Computed values

When a film with its surfaces parallel to the (100) planes of Co3O6Pd2Pt (roughly 13 angstroms thick, using the ordered phase's crystallographic axes, outermost oxygen atoms replaced by selenium) is calculated with PBE+U, the work function is 4.94 eV. When CoCu6Pt in P4/mmm is calculated with DFT (PBE), the volume is 12.4 Å³ per atom. When a nanosheet of GaInSe2 in R3m (4-layer) is calculated with PBE0@PBE (remark: doubtful), the electron affinity is 3.81 eV. We ran HSE06@PBE on the (0001) surface plane of ilmenite-type magnesium metastannate (9.4 Å thick film) and found that its calculated band gap is 4.69 eV. In the lab, MgSnO3 (phase not stated) shows an optical gap of 3.38 eV (film, direct allowed, spray-deposited from 1:1 Mg:Sn solution, annealed at 500 C, Tauc plot). We ran hybrid DFT (HSE06) on a Ge atom occupying a Ga lattice site (Ge(Ga)) (site 2 of 2) in Ga2In2SSe3 in P3m1 (on 1 of 8 sublattice sites) (remark: doubtful) and found that its calculated widest gap near the Fermi level is 0.339 eV, its net spin moment of the cell is 0.500 μB and its largest spin moment on one atom is 0.078 μB. We ran DFT (r2SCAN) on the (010) surface plane of BeHgTe3Zn in Cm (8.5 Å thick film) and found that its calculated band gap is 1.94 eV. When the (010) surface plane of Al6NbTa in C2/m (3.8 Å thick film) is calculated with PET-OMat-S (machine-learned potential), the surface energy is 1.84 J/m². When Al2NP in C222 ((110) biaxial strain ε∥ = +0.8%, ordered-cell indexing) is calculated with DFT (PBE), the lattice constant a is 4.918 Å, the lattice constant b is 4.993 Å and the lattice constant c is 4.954 Å. We ran DFT-LDA on the (001) surface plane of fcc lanthanum (15.4 Å thick film) and found that its density of states within about 0.2 eV of the Fermi level is 1.684 states/eV per atom. We ran PBE+D3(BJ) on TaWMo2S5Se3 in Pm and found that its formation energy is -0.89 eV per atom. When TiNbB4 in Immm is calculated with DFT (r2SCAN), the density of states within about 0.4 eV of the Fermi level is 0.230 states/eV per atom. We ran DFT (PBEsol) on the (10-10) surface of CoAl in R-3m (6.2 Å film) and found that its density of states within about 0.2 eV of the Fermi level is 0.990 states/eV per atom, its spin polarisation near the Fermi level is -30.48 % and its largest spin moment on one atom is 1.008 μB. When the (11-20) surface of Mg2Cl3Br in P-6m2 (8.6 Å film) is calculated with HSE03, the calculated smallest direct gap is 4.159 eV. When MgSSeZn in P3m1 is calculated with DFT (PBE), the lattice constant a is 8.067 Å and the lattice constant c is 19.91 Å. We ran DFT (PBEsol) on neutral interstitial Li (Li(i)) in gray selenium (Se) (supercell of 27 atoms) and found that its largest shift of a host atom is 0.262 Å. When the (001) surface plane of KO2Sb in C2/c (11.5 Å thick film) is calculated with LAK, the ionization energy is 4.63 eV.